| formula | symmetry | case | theory | remark | result |
|---|---|---|---|---|---|
| gaseous tetraethoxohafnium (Hf(OEt)4) | - | C atom (bonded to 3 H and C; one of 4 alike), isolated molecule | r2SCAN+rVV10 | - | C–H bond length 1.09 Å; length of the C–C bond 1.52 Å |
| the gas-phase dissociative electron attachment e⁻ + SnMe(NH2)2 → SnMe(NH2)⁻ + NH2 | - | - | ωB97M-V//ωB97X-D3(BJ) | not checked against measurements | thermochemical threshold E_th(0 K) 1.28 eV |
| reaction Ir(acac)(CO)2* + O* → Ir(CH3C(O)CC(CH3)O)(CO)2* + OH* on Ir(111) | - | acac: acetylacetonate | rev-vdW-DF2 | - | TS C···H distance (bond cleavage) 1.52 Å; r(H···O) of the newly forming bond in the transition structure 1.17 Å; modulus of the imaginary harmonic frequency of the transition structure on a rigid slab 1185 cm^-1; q_ads(TS), net Bader charge -0.82 e; ZPE correction to E_a,fwd -0.19 eV |
| free-standing (1̄11) slab of monoclinic (P21/c) Hf₀.₅Zr₀.₅O₂ with 3 cation layers | - | Hf and Zr in alternate planes, in-plane lattice relaxed, with areas as cut, bare | r2SCAN+rVV10 | not checked against measurements; the k-mesh can miss a band edge | mean electron affinity χ of the two faces, referenced to the bulk conduction band minimum 2.94 eV |
| Si2N2O | Cmc21 | Fe on Si's site, charge 0, spin 2, about C1 symmetry, nucleus: Si with 1 O at 1.62 Å and 3 N at 1.71 to 1.73 Å, 2.98 Å from the atom with the most spin | HSE06 | - | site spin magnetisation (Voronoi-cell integration) 0.011 electrons; N_s↑ − N_s↓ in the atom's PAW sphere 0.002 electrons; atomic p spin population ρ_p (PAW sphere) 0.006 electrons; d contribution to the site's PAW-sphere spin magnetisation 0.002 electrons |
| In-Ga-Zn oxide (amorphous, 2:1:1 metal atomic ratio) | - | Zn atom (bonded to 3 O; 2.82 Å from the defect) at interstitial H (charge -1; as a hydroxyl; nearest metals In at 2.6 Å, In at 2.7 Å, Zn at 2.8 Å, Ga at 2.8 Å and Zn at 3.2 Å) | LAK on r2SCAN geometries | such values missed their lab check; a learned potential made the glass; it may ionize in a larger cell; metals trap two of the electrons, and in HSE06 such forms are almost never as stable as charge +1 | ⁶⁷Zn quadrupole coupling constant (C_Q) 48.9 MHz |
| amorphous InGaZnO₄ cooled from the melt at 270 K/ps | - | In atom (bonded to 5 O; 3.11 Å from the defect) at an O vacancy holding one H (charge +1; as H on metal; the missing O was bonded to 2 In and 1 Ga; nearest metals Ga at 1.9 Å, In at 2.3 Å, In at 2.6 Å, Zn at 2.8 Å and In at 3.1 Å) | LAK on r2SCAN geometries | such values missed their lab check, which had only other elements; a learned potential made the glass; the sign means little, as η is near 1 | C_Q(¹¹⁵In) 411 MHz |
| product complex of the gas-phase protolysis IrCp(CO)2 + HCl → IrCl(CO)2 + CpH | - | singlet | ωB97X-D3(BJ) | - | distance between the Ir and C atoms whose bond is broken in the reaction 2.29 Å; Mayer bond order (MBO) of the Ir–C bond cleaved during the reaction 0.84; distance between the H and Cl atoms whose bond is broken in the reaction 4.97 Å; Mayer bond order (MBO) of the H–Cl bond cleaved during the reaction 0.00; Ir–Cl distance (bond formed in the reaction) 2.33 Å; Mayer bond order of the Ir–Cl bond formed in the reaction 0.72 |